Computed values

We ran DFT (r2SCAN) on V_O–F complex near the a-HfO2/a-Al2O3 interface (5.0 Å from interface 1 on the amorphous Al2O3 side) (remark: one site in one model; includes a wider rearrangement of the stack; a lower state of another sort isn't counted; an unsure charge correction; a lower structure may be missing; not checked against measurements) and found that its EB, positive when bound, relative to interstitial F 5.5 Å deep in amorphous Al2O3, EF = E_VBM of amorphous HfO2 is 2.37 eV and its binding energy versus interstitial F 5.5 Å into amorphous Al2O3, positive if bound, EF at the center of the a-HfO2 band gap is 2.37 eV.